Calculated properties

[PET-OMat-S (machine-learned potential)] In8NAs4Sb3 in R3m, No. 160: Voigt–Reuss–Hill shear modulus = 13.84 GPa, Hill-averaged Young's modulus = 37.56 GPa, elastic constant C11 = 58.41 GPa, elastic constant C12 = 41.09 GPa, elastic constant C13 = 27.34 GPa, elastic constant C33 = 87.06 GPa